## NbC2H6SeCl5 (space group Cmc21)
r²SCAN+rVV10 shifted to the HSE06 gap results
refractive index at 589 nm (along a): 2.17
refractive index at 589 nm (along b): 2.08
refractive index at 589 nm (along c): 2.13

## LaSi5 (space group Immm)
DFT-r2SCAN results
remark: metallic, and in good metals electrons carry most of the heat
bulk over shear modulus: 1.71
longitudinal sound speed: 5.96 km/s
transverse sound speed: 3.42 km/s
mean sound speed: 3.80 km/s
Debye temperature: 426 K
minimum lattice thermal conductivity: 1.0 W/(m K)

## Ti3NiBi (space group P21/m)
DFT-r2SCAN results
states at the Fermi level per eV per atom of its element (Ti 3d): 0.73
states at the Fermi level per eV per atom of its element (Ni 3d): 0.27
states at the Fermi level per eV per atom of its element (Bi 6s): 0.010
states at the Fermi level per eV per atom of its element (Bi 6p): 0.10

## Tl₂Ba(SeO₃)₂ (space group R3̄m, No. 166)
r²SCAN+rVV10 results
energy above hull: 117 meV/atom
cohesive energy: 4.03 eV/atom
density: 4.48 g/cm³
formation energy with spin-orbit coupling: -1.324 eV/atom